DFT results

PBEsol on r²SCAN geometries gives Nb migration by the vacancy mechanism in MoP (P-6m2) (on Mo's site, paired with a vacancy of Mo) (remark: not checked against measurements; a structure wasn't relaxed in its final electronic state) a solute-vacancy binding energy (positive if they attract) of 0.01 eV. PBEsol ΔSCF on r²SCAN+rVV10 geometries predicts that a C atom (bonded to 2 H, N and C) of intact adsorbed AlH3(NEtMe2) on hydroxylated α-Al₂O₃(0001) surface with 15.3 bridging OH groups per nm² (coverage 0.73 per nm²) (remark: not checked against measurements) has a core-level C 1s binding-energy shift (relative to C bonded to 2 H, N and C in gaseous AlH3(NEtMe2)) of -1.18 eV. GGA-PBEsol gives an isolated Bi adatom on Rh(110) (remark: the same calculation in r2SCAN+rVV10 missed its lab check on metal adatoms) an adsorption energy from the free atom (negative if bound) of -5.331 eV. r²SCAN molecular dynamics gives the recoil ejection of Br from the surface of aluminum (111) (clean starting surface, added bromine coverage 3.6 nm⁻²) (kick along the outward normal to the Br atom, which has 1 Br-Al bond to the surface and is outermost, 0.83 nm² cell at 0 K) (remark: this method missed its lab check on differences between elements' cohesive energies) a threshold recoil energy (at which the Br leaves as BrAl) of 3.48 eV. RPBE//r²SCAN+rVV10 predicts that the ligand transfer F* + Ga(NMe2)3 → NMe2* + GaF(NMe2)2, which hands NMe2 to the added Al atom (originally bonded to 5 F) on AlF₃/α-AlF₃(01-12) with one AlF₃ unit added (1.92 nm² cell) (remark: not checked against measurements) has an adsorption energy before reaction (negative if bound) of -0.19 eV, a reaction energy (from the separated reactants to the adsorbed products, before desorption) of -0.63 eV and a reaction energy (from the separated reactants to the separated products, in the surface's lowest form found) of 0.02 eV. RPBE//r²SCAN+rVV10 gives initially clean ZrN(100) with 1.2 nm⁻² N exchanged for O (0.84 nm² cell) a work function of 2.11 eV and a change in work function from the unmodified surface of -0.01 eV. rev-vdW-DF2 predicts that SiH3Cl adsorbed on Si-terminated PtSi(011) (axes b < a < c) precovered with 3.8 CH2CHCH2 per nm² (1.58 nm² cell) (remark: this method missed its lab check on clean surfaces) has an adsorption energy (negative if bound) of -0.35 eV and a change in adsorption energy from the clean surface (positive if weaker) of -0.03 eV. r²SCAN molecular dynamics gives the recoil ejection of SiF(OH) from the surface of α-quartz SiO2(0001) with 9.7 geminal silanols per nm², then modified (added HF: 0.7 per nm²) (kick along the outward normal to the group SiF(OH) as a whole, which has 2 Si-O bonds to the surface and whose Si lies 3.17 Å below the highest atom, 1.44 nm² cell at 0 K, one trajectory after a recoil of 18.82 eV, the departing fragment being the kicked atoms with any ligands that hung on them, less any that have broken away) (remark: may be off, as the trajectory didn't conserve energy well) a magnetic moment within the departing fragment's atomic spheres (at 138.2 fs) of 0.00 μB, a magnetic moment within the departing fragment's atomic spheres (at 175.55 fs) of 0.00 μB, a magnetic moment within the departing fragment's atomic spheres (at 218.84 fs) of 0.00 μB, a magnetic moment within the departing fragment's atomic spheres (at 251.13 fs) of 0.00 μB and a magnetic moment within the departing fragment's atomic spheres (at 281.71 fs) of 0.00 μB. r²SCAN+rVV10 predicts that polar o-HfO₂ co-doped on the cation sublattice with Al (12.5%) and Mo (6.25%) (stress-free, one quasi-random Hf26Al4Mo2O64 cell, uniform polarization reversal with the polar and spacer layers swapping roles) has a volume per cation site (at the transition state) of 33.82 Å³ and a computed band gap (at the transition state) of 2.30 eV. RPBE//r²SCAN+rVV10 gives the reaction OH* + AcOH → OAc* + H2O (surface group's replacement) on hydroxylated β-Ga2O3(010), with 5.8 terminal OH and 5.8 bridging OH per nm² (1.37 nm² cell) (remark: not checked against measurements) an activation barrier (from the adsorbed state) of 0.02 eV, a transition-state energy (relative to the separated reactants) of -0.24 eV, a reverse barrier (from the adsorbed products) of -0.01 eV and an overall barrier (largest rise from any state to a later one, desorption included) of 0.03 eV. r²SCAN molecular dynamics gives one impact of a neutral 50 eV Ar atom on β-Si3N4(0001) with 6.0 Si-H and 6.0 NH per nm² (incident along the normal, on a line that passes 0.10 Å from H 0.6 Å above the top and 0.53 Å from N 0.2 Å below the top, slab at 0 K, at the moment of the greatest force on the projectile) (remark: one trajectory, not a mean) a force on the projectile of 26.2 eV/Å, a distance from the projectile to the nearest H atom of 1.50 Å, a depth of the projectile (below the host's highest atom, negative above it) of -1.22 Å and a kinetic energy of the projectile of 32.58 eV. r²SCAN gives Au on C's site in C (Fd-3m) (net spin 2 μB at charge -1 and 1 μB at charge -2) (remark: this method missed its lab check) a transition level above valence band (-1/-2) of 4.12 eV and a transition level below conduction band (-1/-2) of 0.24 eV. HSE06 on r²SCAN geometries predicts that an In atom (bonded to 5 O; 3.96 Å from the defect) at an O vacancy holding one H (charge +1; as H on metal; the missing O was bonded to 2 In and 1 Ga; nearest metals Ga at 2.0 Å, In at 2.3 Å, In at 2.7 Å, Zn at 3.7 Å and Ga at 3.8 Å) in amorphous In-Ga-Zn oxide (In:Ga:Zn = 10:1:1) (remark: such values missed their lab check, which had only other elements; a learned potential made the glass; the sign means little, as η is near 1) has a quadrupole coupling C_Q of ¹¹⁵In of 207 MHz. PBEsol ΔSCF on HSE06 geometries gives a Si atom (bonded to 4 N at 1.70 to 1.80 Å; 1.8 Å from the defect's centre; 2.6 Å into the amorphous Si3N4 from the interface at the Ga face (0001) of GaN) at an N dangling bond (backed by two Si) (charge -1; 3.2 Å into the amorphous Si3N4 from the interface at the Ga face (0001) of GaN) in a stack of Si₃N₄/GaN stack with interfaces on the polar GaN faces (remark: atoms' shifts narrowly missed their lab check; one small model of the interface; the defect has rebonded away from its first site; the frozen core made Si's shifts 12% too large in test molecules) a core-level Si 2p binding-energy shift (relative to the same atom without the defect) of -0.77 eV, an initial-state part of the Si 2p shift (relative to the same atom without the defect) of -0.77 eV and a final-state (screening) part of the Si 2p shift (relative to the same atom without the defect) of 0.00 eV. r²SCAN with semicore states predicts that an In atom (bonded to 6 O at 2.07 to 2.45 Å) in indium zinc oxide (amorphous, 2 In per 1 Zn) (defect-free, quenched sample 3) (remark: such values missed their lab check, which had only other elements; a learned potential made the glass; the sign means little, as η is near 1) has a quadrupole coupling C_Q of ¹¹⁵In of 223 MHz. r²SCAN+rVV10 predicts that Mg/Sb co-substituted anatase TiO₂ with 1 Mg and 2 Sb on the Ti sublattice per 16 f.u. (lowest arrangement found, stress-free, space group C2) (remark: not checked against measurements) has a shortest lattice constant of 3.799 Å, a middle lattice constant of 3.799 Å, a longest lattice constant of 9.622 Å, a volume per formula unit of 34.72 Å³ and a largest displacement from an ideal site of 0.11 Å. r²SCAN+rVV10 gives the band of the bend of SiH bonded to three Ru (mixed with the antisymmetric stretch of H bonded to Ru and Si; the lower in wavenumber of 2 such; 2 modes per cell) at the reacting site before the step SiH3* → SiH2* + H* (earlier: SiH4 dissociates at its bond to H) on uncovered (0001) face of ruthenium (1.0 nm² cell) (remark: such values missed their lab check in r2SCAN+rVV10; other bonds also changed, which the equation doesn't show) a harmonic wavenumber (intensity-weighted mean) of 523 cm-1 and a harmonic wavenumber with D in place of H of 398 cm-1. r²SCAN on r²SCAN+rVV10 geometries predicts that the reaction La-O + NH3 → La-NH2 + H-O of one molecule with one La-O bond in amorphous La2Si2O7 (at one 2.16 Å bond picked for a low transition state and for a low product, with the attacked La bonded to 6 O, and the leaving O to 3 La at angles of 127° and 138° to the bond) (remark: not checked against measurements; a learned potential made the glass; the search is unsure in glasses with a metal) has an energy of the molecule beside the bond before it reacts (relative to the free gas and the empty glass) of -0.85 eV. r²SCAN-D4/SMD//B3LYP-D4 with 12 explicit outer waters predicts that the aqueous equilibrium [Sc(NO3)(H2O)5]²⁺ ⇌ [Sc(NO3)(OH)(H2O)4]⁺ + H⁺ (ligand, in any protonation state: nitrate) (remark: the same calculation in ωB97M-V/SMD missed its lab check; the method's mean absolute error on like measurements is 2.6 log units; a species may have a lower form) has a pKa at 25 °C of 3.2. ωB97X-D3(BJ) gives the gas-phase adduct of TaBr₄F with HF preceding protonolysis to TaBr₃F₂ and HBr (singlet) a H-Br distance (bond that the reaction forms) of 2.42 Å and a H-Br Mayer bond order (bond that the reaction forms) of 0.06. r²SCAN+rVV10 predicts that a free-standing (110) film of 6 cation layers cut from rutile (P42/mnm) TiO2 (2×1 cell, bare, doped with 1 Ta for Ti and 1 N for O per 38 Å² cell, dopants in the second cation layer) (remark: this method missed its lab check) has a segregation energy from the film's middle (negative if favorable) of -0.123 eV per Ta. optB88-vdW//rev-vdW-DF2 predicts that the reaction CHCHO* → C2H2* + O* on Ir(100) (remark: not checked against measurements) has a reaction energy (each species adsorbed separately) of -0.41 eV. r²SCAN on r²SCAN+rVV10 geometries gives a surface Zn atom (bonded to 3 O, and to O of the adsorbate; 1.3 Å below the adsorbate-free surface's top heavy atom) beside intact adsorbed hexafluoroacetylacetone (enol) on (0001)-oriented wurtzite-phase ZnO, surface-hydroxylated to 5.6 bridging OH groups/nm² (coverage 0.92 per nm²) (remark: the slab has an unscreened polarization field; a bond of the surface opens) a Bader charge of Zn (ground state) of 1.34 e and a Bader charge of Zn (with the core hole, counting its charge) of 1.93 e. r²SCAN+rVV10 predicts that the reaction C3H8(g) → CH(CH3)2* + H* (dissociative adsorption; CH(CH3)2 goes to the Al atom and H to the N atom) at two bonded surface atoms (bare Al and bare N) on clean AlN(11-20) (1.07 nm² cell) (remark: charges from the smooth valence density) has a Bader charge of the reacting N atom at the transition state of -2.17 e, a Bader charge of the reacting Al atom at the transition state of 2.39 e, a Bader charge of the reacting C atom at the transition state of -0.50 e and a Bader charge of the reacting H atom at the transition state of 0.31 e. ωB97X-D3(BJ) gives gas-phase protolytic ligand exchange between TaCl₅ and CH₃C(O)OH forming Ta(CH₃C(O)O)Cl₄ and HCl an activation entropy at 298 K and 1 bar (from separated reactants, singlet path) of -153.7 J/(mol K) and a zero-point contribution to the activation enthalpy (from separated reactants, singlet path) of -8.0 kJ/mol. ωB97M-V//ωB97X-D3(BJ) gives the reactant complex of the gas-phase ligand exchange Cu(P(CH3)3)Cp + Al(CH3)3 → Cu(P(CH3)3)(CH3) + Al(CH3)2Cp (singlet) (remark: not checked against measurements) an enthalpy at 298 K relative to the separated reactants of -41.4 kJ/mol. DD-PBE0 on HSE06 geometries predicts that a carbon–gallium defect pair (C_O–Ga_Zr) in monoclinic O₂Zr (P2₁/c, no. 14) (charge 0, spin 1/2, on the O site with 3 Zr at a mean 2.09 Å, about C1 symmetry, nucleus: Ga with 3 O at 1.86 to 1.99 Å and 1 C at 1.92 Å, part of the defect, 1.92 Å from the atom with the most spin) (remark: this charge is never the stable one; the isotropic part lacks core polarization) has an isotropic ⁶⁹Ga hyperfine coupling a of -141 MHz and an axial ⁶⁹Ga hyperfine coupling b (A∥ = a + 2b) of 6.04 MHz. r²SCAN gives interstitial Rh in amorphous TiSi₂O₆ (charge 0, mean over cells) (remark: a learned potential made the glass) a Bader charge of Rh (at the start of migration) of 0.34 e, a net spin moment (at the start of migration) of 1 μB, a distance from Rh to its nearest atom (at the start of migration) of 2.06 Å and a strain energy of the glass (at the start of migration) of 0.80 eV. LAK on r²SCAN geometries gives an O atom (bonded to 3 In and 1 Ga at 1.94 to 2.32 Å) in indium gallium oxide (amorphous, 2 In per 1 Ga) (defect-free, quenched sample 6) (remark: such values missed their lab check; a learned potential made the glass) a quadrupole coupling C_Q of ¹⁷O of -2.54 MHz. r²SCAN predicts that C on O's site next to Sn on Hf's site in monoclinic HfO2 (P21/c) (on the O site with 4 Hf neighbours at a mean 2.20 Å, net spin 2 μB at charge 0 and 1 μB at charge -1, in a metastable form at charge 0) (remark: one charge is never the lowest (negative U); the host also self-traps holes; such values missed their lab check) has an emission width at 0 K (hole capture at charge -1) of 0.47 eV. TASK predicts that nitrogen on the oxygen site with added hydrogen near the interface of a-Al₂O₃ on a-InGaZnO₄ (2.5 Å into the amorphous InGaZnO4 from interface 1) (remark: one site in one model; shallow levels aren't counted; the passivant doesn't stay bonded at the defect; includes a wider rearrangement of the stack; a more oxidized form may be more stable) has a stable charge with the Fermi level at the VBM of amorphous InGaZnO4 of 6 e. GGA-PBEsol gives aluminum in an interstitial position (Alᵢ) in argutite (GeO₂) (charge +3) an on-site force constant of Al (softest direction) of 10.6 eV/Å², an on-site force constant of Al (intermediate direction) of 20.4 eV/Å² and an on-site force constant of Al (stiffest direction) of 44.7 eV/Å².